DFT results

| formula | space group | functional | result |
|---|---|---|---|
| Cs3TlIn2Br6 | C2/m | r2SCAN+rVV10 | m_e* (DOS) 0.49 m_e; effective conduction band density of states (300 K) 8.5e+18 cm^-3; spacing of the two lowest CBs 1.34 eV; effective mass (holes) 3.6 m_e; hole DOS mass m_dh 5.2 m_e; N_v at 300 K 3e+20 cm^-3 |
| GaTl2F5 | #63 | r2SCAN | m_e* (DOS) 0.82 m_e; effective conduction band density of states (300 K) 1.9e+19 cm^-3; spacing of the two lowest CBs 0.44 eV; effective mass (holes) 1.5 m_e; hole DOS mass m_dh 2.5 m_e; N_v at 300 K 1e+20 cm^-3 |
| AgK6F12 | #148 | r2SCAN | m_e* (DOS) 5.9 m_e; effective conduction band density of states (300 K) 3.6e+20 cm^-3; energy distance to the next-lowest conduction band with the same spin orientation 0.01 eV; spin splitting between the conduction band edges 1.08 eV; effective mass (holes) 30 m_e; hole DOS mass m_dh 16 m_e |
| MgCa3Li2Si2N6 | #12 | r2SCAN | m_e* (DOS) 2.0 m_e; effective conduction band density of states (300 K) 7.1e+19 cm^-3; spacing of the two lowest CBs 0.32 eV; effective mass (holes) 1.7 m_e; hole DOS mass m_dh 2.7 m_e; N_v at 300 K 1.1e+20 cm^-3 |